Simulation summary

Compound  Symmetry  System  Functional  Remark  Result
wurtzite GaN  P63mc  As on N's site next to B on Ga's site, charge +2, C1 symmetry, local vibrational mode: the 4th highest of 8, mostly of atoms other than the defect's B, in a phonon gap  DFT (r2SCAN)  its lab check passed, but had no case like this  isotopic shift Δν in the harmonic approximation (¹⁰B relative to ¹¹B at the B atom of the defect) 0.5 cm^-1
C-type Y2O3  -  O-H pair (O_i–H_i), charge -1, C1 symmetry, local vibrational mode: the 3rd highest of 5, a bend or wag of H across its bond to O  DFT (r2SCAN)  -  harmonic ¹⁶O → ¹⁸O isotope shift for the defect O atom -3.9 cm^-1; Δω_harm (¹⁶O → ¹⁸O, one O at 2.44 Å from the defect O) -2.3 cm^-1